- CaPtGeH in P4/nmm: r²SCAN DOS near EF (about ±0.2 eV) 0.395 states/eV per atom
- tetragonal WNi₄ in No. 139, on the lattice of WRh4: LAK DOS near EF (about ±0.2 eV) 0.993 states/eV per atom, degree of spin polarisation around EF -46.19 %, maximum local spin moment 1.019 Bohr magnetons
- rhombohedral Sn₂AsS in No. 166, -3.6% uniaxial strain along [11-20]: GGA-PBEsol DOS near EF (about ±0.2 eV) 0.489 states/eV per atom, average electron speed at the Fermi level 6.983 10⁵ m/s, longitudinal stress in uniaxial tension (+) or compression (−) -1.990 GPa
- orthorhombic Mo₂VN₃ in No. 38: WC DOS near EF (about ±0.2 eV) 0.489 states/eV per atom